{"compound": "W3Mo2(010) slab", "space_group": "Fmmm", "system": "d_slab = 8.9 Å", "method": "DFT (LDA)", "near-Fermi-level density of states (DOS, window half-width ≈ 0.2 eV) [states/eV per atom]": 0.840}
{"compound": "Mn2FeSn(100) slab", "space_group": "Ama2", "system": "d_slab = 4.3 Å", "method": "DFT-PBE", "remark": "doubtful", "near-Fermi-level density of states (DOS, window half-width ≈ 0.2 eV) [states/eV per atom]": 1.038}
{"compound": "B2 PtAl(110) slab", "system": "d_slab = 10.9 Å", "method": "DFT-PBE", "near-Fermi-level density of states (DOS, window half-width ≈ 0.2 eV) [states/eV per atom]": 0.405}
{"compound": "FeNi2", "space_group": "I4/mmm", "method": "DFT-r2SCAN", "near-Fermi-level density of states (DOS, window half-width ≈ 0.2 eV) [states/eV per atom]": 0.645, "mean carrier speed at the Fermi energy [10⁵ m/s]": 4.664, "spin polarization P close to the Fermi level [%]": -58.52, "maximum spin magnetic moment on a single atom [μB]": 2.949}